Computed values

MVS gives Hf3Zr2TiAu6 [Cmm2] a density of states within about 0.4 eV of the Fermi level of 0.456 states/eV per atom. PBEsol+SOC predicts that Sc3UCo6Ge2 [P3m1, no. 156] (biaxial ε∥ = +1%, (0001) plane) has a density of states within about 0.4 eV of the Fermi level of 1.082 states/eV per atom, an energy relative to the unstrained cell of 2.455 meV/atom and a mean in-plane stress, positive in tension of 2.806 GPa. r2SCAN gives Pt4Cu3AgSb8 [P-3m1, no. 164] (with the lattice vectors of Pt4Cu3AgBi8) a density of states within about 0.4 eV of the Fermi level of 0.378 states/eV per atom. r2SCAN gives In7AlSb8 [Pmm2, no. 25] (remark: doubtful: the cell's symmetry or starting geometry may have kept it from a lower structure) a density of states within about 0.4 eV of the Fermi level of 0.408 states/eV per atom. PBEsol gives W4SiC [P4/mcc, no. 124] a density of states within about 0.4 eV of the Fermi level of 0.527 states/eV per atom. HSE06 predicts that MgIn3 [Pm-3m, no. 221] has a density of states within about 0.4 eV of the Fermi level of 0.347 states/eV per atom. SCAN+rVV10 predicts that Ge2Si11C [Imm2, no. 44] (biaxial ε∥ = +2.4%, (100) plane) has a density of states within about 0.4 eV of the Fermi level of 0.046 states/eV per atom. rev-vdW-DF2 predicts that NbW2MoS8 [P3m1, no. 156] (+1.2% strain applied along the [1-100] axis) has a density of states within about 0.4 eV of the Fermi level of 0.201 states/eV per atom. HSE06 gives Mn4P3 [C2/m, no. 12] a density of states within about 0.4 eV of the Fermi level of 0.382 states/eV per atom, a spin polarisation near the Fermi level of -6.45 % and a largest spin moment on one atom of 3.736 μB. r2SCAN+D3(BJ) predicts that Se [Cmme, no. 67] (under 4.5 GPa) (remark: doubtful: the cell's symmetry or starting geometry may have kept it from a lower structure) has a density of states within about 0.4 eV of the Fermi level of 0.528 states/eV per atom. PBEsol predicts that Ti10B5CSi4 [Pm, no. 6] (+1% [100] uniaxial strain, lateral dimensions fixed) has a density of states within about 0.4 eV of the Fermi level of 0.491 states/eV per atom, an energy relative to the unstrained cell of 0.834 meV/atom and a uniaxial stress, positive in tension of 2.278 GPa. HSE06 predicts that ZrMoSi2C4 [P3m1] (P3m1 order with 40% unlike pairs) (remark: doubtful: the average over energy may be far from the value at the Fermi level itself, and can even change the other way) has a density of states within about 0.4 eV of the Fermi level of 0.239 states/eV per atom.